DFT results

Sc2YAl3N6 in No. 156 was studied in r2SCAN+rVV10, where its calculated band gap equals 0.6 eV. Within HSE03+SOC, Zr3Au2Cd in No. 123 (on the lattice of Zr3Au2In) is found to have a calculated band gap of 0.0 eV.